Computed values

[r²SCAN+rVV10//rev-vdW-DF2] reaction Hf(HN(CH3)2)(N(CH3)2)Cp(NH)* → Hf(N(CH3)2)Cp(NH)* + HN(CH3)2* on Hf/N-terminated HfN(100) (remark: the same calculation in rev-vdW-DF2 missed its lab check): barrier height from the adsorbed reactant to the transition state = 0.20 eV
[r²SCAN+rVV10//rev-vdW-DF2] the reaction NiCl2* → NiCl* + Cl* on Ni/Si-terminated NiSi(111) precovered with 7.8 Ni per nm², 1.16 nm² cell (remark: the same calculation in rev-vdW-DF2 missed its lab check on clean surfaces' barriers; it may split as it lands; the barrier may be too high, as the path starts above the reactants' lowest state; the saddle has no imaginary mode on a rigid slab): barrier height from the adsorbed reactant to the transition state = 0.23 eV
[rev-vdW-DF2] surface-bound Si(CH₃)₃(N(C(CH₃)(NCH₃))(CH₃)) splitting into surface-bound Me-amd and Si(CH₃)₃ on Ni(111), Me-amd: N,N'-dimethylacetamidinate (remark: this method missed its lab check): barrier height from the adsorbed reactant to the transition state = 0.91 eV, energy of the activated complex relative to the reactant in the gas phase = -0.57 eV
[optB88-vdW//rev-vdW-DF2] HI(a) → H(a) + I(a) dissociation step on the Si-terminated Mo₅Si₃(110) facet (remark: the same calculation in rev-vdW-DF2 missed its lab check): barrier height from the adsorbed reactant to the transition state = 0.08 eV, energy of the activated complex relative to the reactant in the gas phase = -0.40 eV
[r²SCAN+rVV10//rev-vdW-DF2] CH₃F* dissociation to CH₃* + F* at the (111) surface of platinum (remark: the same calculation in rev-vdW-DF2 missed its lab check): barrier height from the adsorbed reactant to the transition state = 1.77 eV, energy of the activated complex relative to the reactant in the gas phase = 1.45 eV
[rev-vdW-DF2] the reaction HCOOH* → HCO* + OH* on Ru(10-15) precovered with 1.2 dmpd per nm², 1.69 nm² cell, dmpd: 2,4-dimethylpentadienyl (remark: this method missed its lab check on clean surfaces' barriers): barrier height from the adsorbed reactant to the transition state = 0.45 eV, reverse activation energy relative to the separately adsorbed products = 1.51 eV
[optB88-vdW//rev-vdW-DF2] the reaction CFO* → CF* + O* on Ir(100) (remark: the same calculation in rev-vdW-DF2 missed its lab check): barrier height from the adsorbed reactant to the transition state = 0.78 eV
[rev-vdW-DF2] the reaction Al(C2H5)(dmap)* → Al(C2H5)* + dmap* on Al-terminated Ni2Al3(10-11), dmap: 1-dimethylamino-2-propoxide (remark: this method missed its lab check; DFT didn't follow the whole path): barrier height from the adsorbed reactant to the transition state = 0.80 eV
[r²SCAN+rVV10//rev-vdW-DF2] Ni(CH₃)Cl* → NiCl* + CH₃* on Al-terminated NiAl(100) (remark: the same calculation in rev-vdW-DF2 missed its lab check; the saddle has no imaginary mode on a rigid slab): barrier height from the adsorbed reactant to the transition state = 0.54 eV
[optB88-vdW//rev-vdW-DF2] TiCl₄(ads) → TiCl₃(ads) + Cl(ads) on Al₃Ti(110) (Al termination, H precoverage 17.1 nm⁻²), 1.4 nm² cell (remark: the same calculation in rev-vdW-DF2 missed its lab check on clean surfaces' barriers; an adsorbed state may be short-lived; the search may have missed a lower arrangement of the layer): barrier height from the adsorbed reactant to the transition state = 0.11 eV
[RPBE//rev-vdW-DF2] reaction Rh(MeCp)(chd)* → Rh(cyclo[CH2CHCHCHCHCH])(MeCp)* + H* on Rh(111) precovered with 7.6 CO per nm², 1.57 nm² cell, chd: 1,3-cyclohexadiene (remark: the barrier may be too high, as the path starts above the reactants' lowest state; the reactant is unbound in this method, so this means little): barrier height from the adsorbed reactant to the transition state = 0.18 eV
[rev-vdW-DF2] the reaction ScCp2Cl* → Sc(cyclo[CCHCHCHCH])CpCl* + H* on Al/Sc-terminated Al3Sc(111) precovered with 5.4 C2H5 per nm², 2.03 nm² cell (remark: this method missed its lab check on clean surfaces' barriers; the barrier may be too high, as the path starts above the reactants' lowest state): barrier height from the adsorbed reactant to the transition state = 2.08 eV, energy of the activated complex relative to the reactant in the gas phase = 1.38 eV
[r²SCAN+rVV10//rev-vdW-DF2] the reaction Mo((CH3)3CN)2(N(CH3)2)2* → Mo((CH3)3CN)2(N(CH3)2)* + N(CH3)2* on Mo(321) precovered with 3.0 N(CH3)2 per nm², 1.67 nm² cell (remark: the same calculation in rev-vdW-DF2 missed its lab check on clean surfaces' barriers; the program warned about an electronic state; an adsorbed state may be short-lived): barrier height from the adsorbed reactant to the transition state = 0.58 eV
[rev-vdW-DF2] SiI₃CH₂CHCH₂* → SiI₂CH₂CHCH₂* + I* on Co/Si-terminated CoSi₂(110) (remark: this method missed its lab check): barrier height from the adsorbed reactant to the transition state = 0.53 eV, energy of the activated complex relative to the reactant in the gas phase = -1.22 eV
[r²SCAN+rVV10//rev-vdW-DF2] the reaction Ni(CH2CHCH2)2* → Ni(CH2CHCH2)* + CH2CHCH2* on Si-terminated NiSi2(111) precovered with 15.6 Ni per nm², 1.15 nm² cell (remark: the same calculation in rev-vdW-DF2 missed its lab check on clean surfaces' barriers; an adsorbed state may be short-lived; an earlier saddle may be higher): barrier height from the adsorbed reactant to the transition state = 0.08 eV
[optB88-vdW//rev-vdW-DF2] AlH₃Cl* dissociating to AlH₂Cl* + H* on Al/Cu-terminated θ-CuAl₂(101) (remark: the same calculation in rev-vdW-DF2 missed its lab check): barrier height from the adsorbed reactant to the transition state = 0.28 eV